* Co4InNi (P-6m2): PBEsol+DMFT max. long-lived d moment (PM state) 1.027 μ_B, largest instantaneous d-shell moment m_inst 1.695 μ_B, quasiparticle mass renormalisation 2.447